{"formula": "Pd8CaBa3", "sg": "R3m, no. 160", "xc": "r2SCAN", "formation energy from the elements [eV per atom]": -0.64}
{"formula": "InCoY4", "sg": "F-43m, no. 216", "xc": "r2SCAN", "remark": "metallic, and in good metals electrons carry most of the heat", "B/G": 1.94, "longitudinal speed of sound [km s⁻¹]": 4.01, "transverse sound velocity [km s⁻¹]": 2.22, "mean sound speed [km s⁻¹]": 2.47, "Debye characteristic temperature [K]": 248, "glass limit of κ_lat [W/m·K]": 0.53}
{"formula": "ZnPd8Fe2", "sg": "C2/m, no. 12", "xc": "r2SCAN", "Fe 3d PDOS at EF (states/eV/Fe atom)": 0.89, "Pd 4d PDOS at EF (states/eV/Pd atom)": 0.30, "Zn 3d PDOS at EF (states/eV/Zn atom)": 0.008}
{"formula": "NdH2I", "sg": "R-3m", "xc": "r2SCAN+rVV10", "mean Bader basin volume V_Bader of Nd [Å³]": 18.5, "mean Bader basin volume V_Bader of H [Å³]": 8.9, "mean Bader basin volume V_Bader of I [Å³]": 41.5}